DFT results

According to scalar-relativistic ωB97M-V, a free pair of neutral manganese and cesium atoms (lowest-energy state found, zero impact parameter, as a function of c.m. collision energy) (remark: not checked against measurements) has a r_min at 1 eV of 2.639 Å, a r_min at 3 eV of 2.133 Å, a r_min at 10 eV of 1.722 Å, a r_min at 30 eV of 1.420 Å, a r_min at 100 eV of 1.116 Å and a r_min at 300 eV of 0.869 Å. According to HISS, interstitial O in amorphous In-Ga oxide (In:Ga = 1:5) (at a site where it rests at charge 0 as a peroxide ion, with O bonded to Ga at 1.91 Å, Ga at 2.07 Å, and O bonded to Ga at 1.98 Å, Ga at 2.29 Å) (remark: a learned potential made the glass; not checked against measurements, and a related check on crystals missed; a single hole may be bound too weakly; one site in one model) has a correlation energy U of -0.40 eV. At the DFT (LDA) level, polar orthorhombic Hf₀.₅Zr₀.₅O₂ (space group Pca2_1) with 6.25% of the cations replaced by La and 6.25% by Ta ((001) layer biaxially strained by -2%, one Hf₁₄Zr₁₄La₂Ta₂O₆₄ quasirandom cell, no configurational averaging) (remark: not checked against measurements) shows a mean strain-clamped static permittivity, electronic plus ionic of 23.5, an ε⊥ (static, normal to the film plane, fixed strain) of 25.2, a mean high-frequency relative permittivity of 5.39, a static dielectric constant along the long a axis at fixed strain of 20.1, an εb at fixed strain (static) of 25.3 and an εc at fixed strain (static, polar axis) of 25.2. At the ωB97M-V//ωB97X-D3(BJ) level, the gas-phase dissociation Ge(OEt)⁻ → Ge⁻ + OEt (remark: not checked against measurements; a structure keeps a stray imaginary mode) shows a dissociation energy D_0 of 3.06 eV.